{"compound": "Ga4AlInN6", "space_group": "Cmmm", "system": "-1.6% uniaxial strain along [001]", "method": "GFN1-xTB (tight binding)", "V/N [Å^3/atom]": 11.3}
{"compound": "post-perovskite Fe2O3", "system": "+2.4% biaxial strain in the (010) plane", "method": "HSE", "magnetization M [μB per atom]": 2.00, "experimental value": "unstrained Fe2O3 (maghemite (γ)): saturation moment per atom = 0.476 μB (0 K)"}